When a neutral B vacancy in RaCuB2O5 (C2) (27-atom cell) is calculated with rev-vdW-DF2+U, the total spin moment m$_{s}$ of the cell is 4 μ_B and the largest on-site spin moment is 0.730 μ_B. We ran mBEEF on Nb substituting for Lu (site 2 of 2) in Lu2SiO5 (P21/c) (1 in 8) and found that its total spin moment m$_{s}$ of the cell is 1.999 μ_B and its largest on-site spin moment is 1.500 μ_B.